Ge1 Pt1 Sb1 in P2₁/c, (0 0 1) surface plane, film thickness 8.8 Å by DFT (PBEsol) => work function φ 4.72 eV
Br1 Cl4 Hf1 I1 Tl2 in Cm by r2SCAN meta-GGA => G_Hill 4.11 GPa, VRH Young's modulus 11.20 GPa, highest Gamma-point phonon wavenumber of the calculated cell 316.9 1/cm, E_mix (ref. Tl₂HfCl₄Br₂ and Tl₂HfCl₄I₂, both C2/m) 2.797 meV/atom, Poisson's ratio νH in the Hill approximation 0.362, polycrystalline longitudinal elastic wave velocity vl 1.867 km s⁻¹
Sr2Zn4AlSn3 in P-4m2, La substituting for Sr, 1 in 8 by r2SCAN meta-GGA => unit cell dimension a 4.511 Å, cell length c 11.36 Å, average distance from the dopant site to its 16 nearest neighbors 3.528 Å, relative change in mean atomic volume -0.282 %
Hg1 S2 Te3 Zn4 in Cm, neutral S on the Te site (next to 1 Hg and 3 Zn), 30-atom cell, chemical potentials of the pure elements by r²SCAN+D4 (remark: doubtful: it includes the strain energy of another functional's geometry) => ΔEf -0.51 eV
Ni1 V5 in C2/m, substitutional Cr impurity at the vanadium site (site 1 of 3), 1/20 substitution by r2SCAN meta-GGA => electronic DOS in a window of about ±0.4 eV centered on the Fermi energy 1.151 states/eV per atom
Ba1 Cu8 P4 in P-1, (1 0 0) surface plane, film thickness 10.1 Å by DFT (PBEsol) => work function φ 4.63 eV
ordered In₀.₅Ga₀.₅S in Cm, two-dimensional structure, 3L by HSE03 (remark: doubtful) => IP 5.73 eV
CuCoSnS4 in Imma, Al substituting for Co, 1 in 4 by HSE06 hybrid DFT => theoretical widest band gap in the vicinity of the Fermi level 1.422 eV, theoretical energy gap between occupied and unoccupied states 1.422 eV
Ba1 Cu1 Zn2 in R-3m, (11-20) surface plane, film thickness 8.5 Å by WC => work function φ 2.47 eV
AgHg2GaTe4 in I-42m, P substituting for Te, 1 in 16 by HSE06 hybrid DFT (remark: doubtful: it includes the strain energy of another functional's geometry) => substitutional energy 1.43 eV
cubic cesium silver iron chloride by r²SCAN+rVV10 (remark: not the ground state; doubtful) => me* 7.70 m0
In1 Mo1 O4 in P2₁/c, (0 0 1) surface plane, film thickness 7.3 Å by HSE06 hybrid DFT => EA 4.44 eV
Al2 Cr1 Ir1 in Fm-3m, (1 1 0) surface plane, film thickness 4.2 Å by BEEF-vdW => electronic DOS in a window of about ±0.2 eV centered on the Fermi energy 0.597 states/eV per atom, spin polarisation near the Fermi level 10.73 %, largest atomic spin magnetic moment 3.448 μB
Co2 Si1 Zn1 in Cmmm by DFT (PBEsol) (remark: doubtful: it relaxed to a cell whose proportions differ from the given one's by over 8%) => electronic DOS in a window of about ±0.4 eV centered on the Fermi energy 0.513 states/eV per atom, G_Hill 92.06 GPa, VRH Young's modulus 240.4 GPa, elastic stiffness coefficient c11 342.0 GPa, elastic stiffness coefficient c12 128.1 GPa, elastic stiffness coefficient c13 179.4 GPa
β-Cr2N in P-31m, B substituting for N (site 1 of 2), 11.1% B by DFT (PBEsol) (remark: doubtful) => total magnetization of the cell 2.898 μB
Ni3 Ru1 V4 Zr4 in Amm2 by r2SCAN meta-GGA => electronic DOS in a window of about ±0.4 eV centered on the Fermi energy 1.054 states/eV per atom
Ag2 Al2 Ba1 in P4/nmm by OFR2 => electronic DOS in a window of about ±0.4 eV centered on the Fermi energy 0.607 states/eV per atom
barium oxide (BaO) in P4₂/mnm, substitutional Sr impurity at the Ba site, 1/16 substitution by DFT (PBEsol) => substitutional energy -0.19 eV
C3 Hf2 Nb2 in C2/m by DFT (PBEsol) => theoretical bandgap energy 0.00 eV
Sc3Bi2Se in C2/m by rev-vdW-DF2 => electronic DOS in a window of about ±0.4 eV centered on the Fermi energy 0.479 states/eV per atom
Pd4 Si1 in P4/nbm, (1 0 1) surface plane, film thickness 9.1 Å by HISS => theoretical bandgap energy 0.00 eV
Mg3 Rh4 V1 in P4/mmm by r²SCAN+D3(BJ)-ATM => electronic DOS in a window of about ±0.4 eV centered on the Fermi energy 0.607 states/eV per atom, spin polarisation near the Fermi level 29.24 %, largest atomic spin magnetic moment 0.646 μB
Hf2In5 in P4/mbm, (100) surface, 15.3 Å film by MACE-MPA-0 (machine-learned potential) => surface energy γ 1.03 J m⁻²
Mg1 Sc2 Se1 in R-3m by vdW-DF2 (remark: doubtful: it includes the strain energy of another functional's geometry) => E_f -0.67 eV per atom
Cd2 Mg1 Se5 Sn2 in Cm by HSE06 hybrid DFT => electronic DOS in a window of about ±0.4 eV centered on the Fermi energy 0.025 states/eV per atom
In2Sn7 in P-31m, (0001) surface, 8.6 Å film by PET-MAD-S 1.6 (machine-learned potential) => surface energy γ 0.30 J m⁻²
Be4 O3 S1 in Imma by HSE06 hybrid DFT => threshold energy for strong absorption (10 per micrometer) 7.733 eV, R at 589 nm 9.003 %, optical constant n at 589 nm 1.857, absorption index k at 589 nm 0.000, optical constant n at 193 nm 2.150, absorption index k at 193 nm 0.027
TiB in Cmcm by r2SCAN meta-GGA => electronic DOS in a window of about ±0.4 eV centered on the Fermi energy 0.518 states/eV per atom
Fe1 Pt2 Zn1 in P4/mmm, (1 1 0) surface plane, film thickness 5.9 Å by rVV10+SOC => work function φ 5.15 eV
Ir3 Mg2 Sb1, (10-10) slab, about 8 Å thick, orientation given in the ordered crystal's axes, with indium in place of the outermost magnesium by optB88-vdW => electronic DOS in a window of about ±0.2 eV centered on the Fermi energy 0.384 states/eV per atom
Pt4 S3 Se7 Ti1 in Cm, substitutional Sb impurity at the Se site (site 5 of 7), dopant: Sb, 7.14% by r²SCAN+D3(BJ) => unit cell dimension a 12.49 Å, b 3.648 Å, cell length c 13.57 Å, average distance from the dopant site to its 3 nearest neighbors 2.660 Å, relative change in mean atomic volume -0.883 %
Nb1 Sn1 Ta1 in I4mm, (1 0 0) surface plane, film thickness 5.3 Å by r2SCAN meta-GGA => surface energy γ 2.27 J m⁻²